First-principles data

Task: estimate the r²SCAN+rVV10 result for C<sub>8</sub>H<sub>15</sub>ClN<sub>2</sub>O (P-1, no. 2).
Answer: energy spacing of the two uppermost valence bands 0.03 eV

Task: estimate the r²SCAN+U result for Hg<sub>2</sub>NpBr<sub>4</sub> (P-1, no. 2).
Answer: mean energy of the filled bromine 4p states measured from the valence band edge -2.55 eV

Task: estimate the DFT (r2SCAN) result for Fe3Co5 (Im-3m).
Answer: average volume of iron atoms by Bader partitioning 10.8 Å^3 and average volume of cobalt atoms by Bader partitioning 11.6 Å^3

Task: estimate the r²SCAN+rVV10 result for La<sub>3</sub>IrBiO (P2<sub>1</sub>/m, no. 11) (remark: metallic, and in good metals electrons carry most of the heat).
Answer: K/G 2.12, longitudinal elastic wave velocity (v<sub>l</sub>) 3.37 km/s, sound velocity v<sub>T</sub> (shear mode) 1.81 km/s, average sound velocity 2.02 km/s, Debye temperature (Θ<sub>D</sub>) 195 K and κ<sub>min</sub> 0.41 W/m·K